transition-state theory on r²SCAN-D4//PBE0-D3(BJ) run on gas-phase reaction TeH(iBu) → Te + isobutane (remark: not checked against measurements; the products need a change of spin) finished: log10 of the high-pressure rate constant in s⁻¹ (200 °C) = -4.0, log10 of the high-pressure rate constant in s⁻¹ (300 °C) = -1.0, log10 of the high-pressure rate constant in s⁻¹ (400 °C) = 1.1
r²SCAN run on an O vacancy with added 2 F near the interface of amorphous HfO2 on amorphous In2O3, 2.4 Å into the amorphous In2O3 from interface 1 (remark: one site in one model; shallow levels aren't counted) finished: stable charge across the gap of amorphous In2O3 = 0.00 e
HSE run on monoclinic HfO2 (P21/c), Si on Hf's site next to a vacancy of O, charge +1, spin 1/2, on the O site with 3 Hf at a mean 2.08 Å, about C1 symmetry, nucleus: Hf with 7 O at 2.02 to 2.36 Å, 3.46 Å from the atom with the most spin (remark: hardly checked against measurements for such a metal; this charge is never the stable one; the orbital term is left out, and may be large; the isotropic part lacks core polarization) finished: isotropic ¹⁷⁷Hf hyperfine coupling a = 11.2 MHz, axial ¹⁷⁷Hf hyperfine coupling b (A∥ = a + 2b) = 0.30 MHz
rev-vdW-DF2//r²SCAN+rVV10 run on (2×1)-O/W(110) with 1/2 ML of O at 3-fold sites, reaction MoO2Cl2 → MoO2Cl* + Cl* (dissociative adsorption), surface supercell of 1.13 nm² (remark: not checked against measurements; its electronic state is in doubt) finished: reaction energy (from the separated reactants to the product, at the best site found) = -2.31 eV
r²SCAN+rVV10 run on HF adsorbed on the hydroxylated (10-10) surface of wurtzite ZnO carrying 3.0 terminal OH, 3.0 bridging OH and 3.0 H₂O per nm², coverage 0.75 per nm², reacted: split into F (unbound) and H (on O), 1 F-H bond opened (remark: not checked against measurements; other products may be lower) finished: reactive adsorption energy from the gas (negative if exothermic) = -0.97 eV
r²SCAN run on L12 MgAg3 (Pm-3m) (remark: not checked against measurements) finished: share of the Fermi surface area (open sheets) = 89 %, share of the Fermi surface area (closed hole pockets) = 11 %
PBE0-D3(BJ)/SMD//B3LYP-D4 run on H₃PO₄-promoted Si–N hydrolysis of the silicon nitride model cluster Si(NHSiH₃)(OH)₂-NHSiH₃ in water, explicit solvation by 3 further H2O, 1 mol dm⁻³ etchant, by an associative mechanism (remark: this method missed its lab check) finished: Gibbs energy of the reactant complex relative to the separated reactants (25 °C) = 12.8 kJ/mol, Gibbs energy of the first transition state relative to the separated reactants (Si-O forms, 25 °C) = 50.3 kJ/mol, Gibbs energy of the first intermediate relative to the separated reactants (adduct, 25 °C) = 33.3 kJ/mol, Gibbs energy of the second intermediate relative to the separated reactants (adduct, 25 °C) = 28.0 kJ/mol, Gibbs energy of the third transition state relative to the separated reactants (H transfer, 25 °C) = 32.0 kJ/mol, Gibbs energy of the third intermediate relative to the separated reactants (adduct, 25 °C) = 4.8 kJ/mol
rev-vdW-DF2 run on 2-atom iridium cluster adsorbed on the (2×1)-reconstructed Si(100) surface passivated by one NH₂ and one H per dimer, with all NH₂ aligned on one side of the row, putative ground state, reactive adsorption included (remark: the same calculation in r2SCAN+rVV10 missed its lab check; an atom lies within the surface; it reacts with the surface, and a lower structure may well be missing) finished: binding energy per atom against isolated adatoms (positive if bound) = 0.25 eV, energy per atom relative to the bulk metal = 1.27 eV, binding energy per atom against free atoms (positive if bound) = 6.44 eV
HSE06 (partly with r²SCAN force constants) + T-matrix and Boltzmann transport run on zinc-blende Ge₀.₅Si₀.₅, P-for-Si substitution (P_{Si}), ordered approximant, net defect charge +1 e, 1×10²⁶ defects/m³, e-ph scattering omitted (remark: the same calculation in r2SCAN missed its lab check on dopants that give free carriers; the real, disordered material conducts heat much less well) finished: reduction of the lattice thermal conductivity at 300 K = 9.2 %, added thermal resistivity at 300 K = 0.76 m K/kW
RPBE//rev-vdW-DF2 run on surface reaction AlH(CH₃)F_ads → AlHF_ads + CH₃_ads on RuAl(100), Al termination (remark: this method puts whole depositions too far uphill) finished: reaction energy (each species adsorbed separately) = 0.61 eV
ωB97M-V/C-PCM//B3LYP-D4 run on attack of H₂SO₄(aq) that breaks the Si–N bond of Si(NH₂)₃-N(SiH₃)₂ (a cluster representing silicon nitride), associative reaction path, 1 M etchant as a preformed complex, 3 added explicit waters (remark: this method missed its lab check; probably overstates the barrier, as another protonated group would leave first; ωB97M-V's Si-N barriers are far below those from measured etch rates) finished: Gibbs energy barrier at 25 °C (largest rise from the reactants or any minimum reached first) = 87.0 kJ/mol, log10 of the Eyring rate per bond in s⁻¹ (25 °C, 1 mol/L of preassociated etchant) = -2.5
RPBE on rescaled rev-vdW-DF2 geometries run on single copper solute atom on a substitutional site 1.4 Å below the (100) surface of molybdenum (remark: the same calculation in rev-vdW-DF2 missed its lab check on pure metals) finished: substitution energy (Cu taken from solid Cu, Mo returned to solid Mo) = 1.25 eV, segregation energy (from the like site 4.6 Å deep, negative if this site is favored) = -0.02 eV
HSE06 on r²SCAN+rVV10 geometries run on proton bound to O at the head-to-tail 90° domain wall on (101) in tetragonal PbTiO3, q = +1, defect site (0.5, 0.5, 0) in the nonpolar parent cell, 89 Å² of wall per defect (remark: not checked against measurements; the periodic cell distorts the wall's potential step; uncorrected for its images' field, which can attract the wall) finished: binding energy to the wall (positive if they attract) = 0.137 eV, size of its energy difference between the two domains = 0.045 eV
ωB97M-V//ωB97X-D3(BJ) run on gaseous ZrCl3(OPh), name: trichloro(phenoxo)zirconium finished: Zr 4d share of the extra electron's orbital in the relaxed anion = 69 %, Zr 5s share of the extra electron's orbital in the relaxed anion = 12 %, Cl 3p share of the extra electron's orbital in the relaxed anion = 9 %, share of the extra electron's orbital in the relaxed anion that lies outside the free atoms' occupied shells = 7 %, root-mean-square radius of the extra electron's orbital in the relaxed anion = 1.7 Å
rev-vdW-DF2//r²SCAN+rVV10 run on TiBr₄ adsorbate on a hydroxylated α-Al₂O₃(0001) surface with a bridging OH coverage of 15.3 per nm², molecularly adsorbed at 0.73 per nm² (remark: not checked against measurements) finished: adsorption energy (negative if bound) = -1.29 eV
r²SCAN-D4//ωB97X-D3(BJ) run on the gas-phase ion-pair formation e⁻ + TaClBr4 → TaBr4⁺ + Cl⁻ + e⁻ (remark: not checked against measurements) finished: thermochemical threshold energy at 0 K = 6.86 eV
r²SCAN on HSE06 geometries run on beta-Ga2O3 (C2/m), Ni on Ga's site, charge 0, spin 1/2, on the Ga site with 6 O at a mean 2.00 Å, about C1 symmetry, nucleus: O with 3 Ga at 1.88 to 2.13 Å and 1 Ni at 1.89 Å, 1.89 Å from the atom with the most spin finished: net spin on the atom (in its Voronoi cell) = -0.031 electrons
PBE0-D3(BJ)//ωB97X-D3(BJ) run on gas-phase dissociative ionization e⁻ + α-terpinene → C9H13 (SMILES C[CH]C1=CC=C(C)CC1) + CH3⁺ + 2 e⁻, parent molecule: 1-isopropyl-4-methyl-1,3-cyclohexadiene finished: thermochemical threshold energy at 0 K = 12.64 eV
LAK on r²SCAN geometries run on a-InGaZnO (In:Ga:Zn = 5:1:6), O atom (bonded to 4 In; 2.81 Å from the defect) at an O vacancy holding one H (charge -1; as H on metal; the missing O was bonded to 2 In and 2 Zn; nearest metals Zn at 1.8 Å, In at 2.0 Å, Zn at 2.3 Å, In at 2.7 Å and In at 3.7 Å) (remark: such values missed their lab check; a learned potential made the glass; it may ionize in a larger cell; metals trap two of the electrons, and in HSE06 such forms are almost never as stable as charge +1) finished: quadrupole coupling C_Q of ¹⁷O = 4.25 MHz
r²SCAN run on a-InGaZnO₄, Zn atom (bonded to 4 O; 2.37 Å from the defect) at an O vacancy holding two H (charge +2; as one H on metal and a hydroxyl; the missing O was bonded to 1 In, 1 Ga and 1 Zn; nearest metals Ga at 1.8 Å, In at 2.4 Å, Zn at 2.5 Å, Zn at 3.0 Å and Ga at 3.6 Å) (remark: such values missed their lab check; a learned potential made the glass; the sign means little, as η is near 1) finished: quadrupole coupling C_Q of ⁶⁷Zn = -41.3 MHz, field-gradient asymmetry η = 0.96
r²SCAN run on F-43m SiGe containing 2.2×10²⁰ cm⁻³ of Sn_Ge defects (0.926% of Ge sites), ordered alloy phase, periodic dopants in the neutral charge state, undoped r2SCAN lattice vectors, spin-orbit effects omitted (remark: the same calculation in HSE06 missed its lab check) finished: theoretical change in the band gap on doping (between the host-like band edges) = -0.006 eV
r²SCAN run on amorphous In-Ga-Zn oxide (In:Ga:Zn = 1:1:4), Ga atom (bonded to 4 O; 3.44 Å from the defect) at an O vacancy holding one H (charge +1; as H on metal; the missing O was bonded to 2 Ga and 1 Zn; nearest metals Zn at 1.9 Å, Ga at 1.9 Å, Ga at 1.9 Å, Ga at 3.2 Å and Ga at 3.4 Å) (remark: such values missed their lab check; a learned potential made the glass) finished: quadrupole coupling C_Q of ⁷¹Ga = 30.2 MHz, field-gradient asymmetry η = 0.18
ωB97M-V/SMD//B3LYP-D4 with no outer waters run on complexation of aqueous [Ge(OH)₄] by C₂H₆O₂ to form [Ge(C₂H₅O₂)(OH)₃] with loss of H₂O, ligand, in any protonation state: ethylene glycol (remark: not checked against measurements, and ωB97M-V/SMD's mean absolute error on binding constants is 8.1 log units) finished: log10 of the equilibrium constant at 25 °C = -1.6, standard Gibbs energy of reaction at 25 °C = 9.3 kJ/mol
r²SCAN run on NiAl (Pm-3m), under a constant hydrostatic tension of 2 GPa, in tension along [111], other stresses relaxed, stress and strain counted from the hydrostatic state (remark: past the first instability in r2SCAN) finished: lowest phonon frequency (over a small supercell's wavevectors without the translations, negative if imaginary, at 12.5% tensile strain) = -0.63 THz, lowest phonon frequency (over a small supercell's wavevectors without the translations, negative if imaginary, at 15% tensile strain) = -1.37 THz, lowest phonon frequency (over a small supercell's wavevectors without the translations, negative if imaginary, at 17.5% tensile strain) = -1.82 THz
PBEsol ΔSCF on HSE06 geometries run on Al₀.₂₅Ga₀.₇₅N(0001) with an overlayer of Al₂O₃, O atom (bonded to 3 Al at 1.71 to 1.87 Å; 2.9 Å from the defect's centre; 5.1 Å into the amorphous Al2O3 from the interface at the Ga face (0001) of Al0.25Ga0.75N) at an O vacancy (charge +2; 4.8 Å into the amorphous Al2O3 from the interface at the Ga face (0001) of Al0.25Ga0.75N) in a stack (remark: atoms' shifts narrowly missed their lab check; one small model of the interface; the glass has partly ordered; includes a wider rearrangement of the stack) finished: core-level O 1s binding-energy shift (relative to the mean line inside the amorphous Al2O3 without the defect) = 0.10 eV, initial-state part of the O 1s shift (relative to the mean line inside the amorphous Al2O3 without the defect) = -0.09 eV, final-state (screening) part of the O 1s shift (relative to the mean line inside the amorphous Al2O3 without the defect) = 0.19 eV
r²SCAN run on β-Si3N4 (P63/m), Mg on Si's site next to interstitial H, charge 0, Cs symmetry, atom: the defect's H, with 1 N and 1 Mg as neighbours finished: single-atom (Einstein) wavenumber (stiffest axis, with all other atoms held) = 3200 cm-1, single-atom (Einstein) wavenumber (middle axis, with all other atoms held) = 1069 cm-1, single-atom (Einstein) wavenumber (softest axis, with all other atoms held) = 1037 cm-1
HISS run on oxygen vacancy near the a-Al₂O₃/a-InGa₃Zn₂O₈ interface, 0.8 Å into the a-InGa₃Zn₂O₈ from interface 2 (remark: one site in one model; shallow levels aren't counted; a lower structure may be missing) finished: stable charge across the gap of amorphous InGa3Zn2O8 = 2 e
r²SCAN run on twin boundary on (42-61) in hcp Ru (remark: not checked against measurements) finished: work of separation to the crystal's plain, relaxed faces = 5.02 J/m², work of cleaving the perfect crystal on the boundary's planes = 7.04 J/m²
r²SCAN run on O-vacancy center (2 adjacent O exchanged for 2 N) near the interface in model 2 of the all-amorphous SiO₂-on-InGaZnO₄ heterostructure, 2.3 Å into the a-InGaZnO₄ from interface 1 (remark: one site in one model; a metastable level in HSE06; the glass itself may hold the carrier; the defect moves or rebonds away from this site; includes a wider rearrangement of the stack; an unsure charge correction; its depth differs with its charge; the same calculation in HSE06 missed its lab check) finished: transition level above valence band of amorphous InGaZnO4 (+2/+1) = 0.73 eV
ωB97M-V//ωB97X-D3(BJ) run on electron-impact dissociative attachment of MgClI gas forming MgCl and I⁻ (remark: not checked against measurements) finished: thermochemical threshold energy at 0 K = 0.46 eV
r²SCAN ΔSCF run on TiN(001)/a-HfO₂/TiN(001) MIM structure with 5.2 added oxygen atoms per nm², added O atom (bonded to 5 Ti at 2.08 to 2.20 Å; 2.3 Å into the electrode from the electrode's outer plane) at interstitial O (2.3 Å into the electrode from the electrode's outer plane) in a stack (remark: atoms' shifts narrowly missed their lab check; one small model of the interface; the stack has a lower, rebuilt form; includes a wider rearrangement of the stack) finished: core-level O 1s binding energy (from the Fermi level, calibrated to one measured line) = 530.90 eV
LAK on r²SCAN geometries run on a-InGaZnO (In:Ga:Zn = 2:2:1), O atom (bonded to 1 In, 1 Ga and 1 Zn at 1.89 to 2.07 Å), defect-free, melt-quenched sample 4 (remark: such values missed their lab check; a learned potential made the glass) finished: quadrupole coupling C_Q of ¹⁷O = 3.14 MHz